Formula & Symmetry & Case & Theory & Remark & Result & lab value \\
\hline
Br5ClCs2W & I4mm, #107 & Na atom occupying a Cs lattice site (Na_Cs), sublattice concentration 1/8 & HISS & doubtful: it relaxed to a cell whose proportions differ from the given one's by over 8% & density of states within about 0.4 eV of the Fermi level 0.010 states/eV per atom & - \\
GaIr2Mg2 & P4/mbm, #127 & - & vdW-DF-C09 & - & density of states within about 0.4 eV of the Fermi level 0.230 states/eV per atom & - \\
D03 trimanganese silicide & - & - & GGA-PBEsol & doubtful & density of states within about 0.4 eV of the Fermi level 0.946 states/eV per atom; spin polarisation near the Fermi level 67.00 %; largest spin moment on one atom 2.192 μB & ordered moment 1.7 μB (DO3, for Mn, B site, neutron diffraction) \\
tetragonal yttrium dicarbide & I4/mmm, #139 & - & MS-PBEl & - & density of states within about 0.4 eV of the Fermi level 0.253 states/eV per atom & - \\
AgNi2Te3 & P-3m1, #164 & I atom occupying a Te lattice site (I_Te), sublattice concentration 1/18 & GGA-PBEsol & - & density of states within about 0.4 eV of the Fermi level 0.352 states/eV per atom & - \\
Ti2GaN & P63/mmc & Pb substituting for Ti, 25% Pb & OFR2 & - & density of states within about 0.4 eV of the Fermi level 0.470 states/eV per atom & - \\
La4PdRh & P4/mcc, #124 & neutral Pd vacancy (V_Pd), supercell of 24 atoms & HSE & - & density of states within about 0.4 eV of the Fermi level 1.006 states/eV per atom & - \\
CSiTiV & Pmm2, #25 & - & GGA-PBEsol & - & density of states within about 0.4 eV of the Fermi level 0.648 states/eV per atom & - \\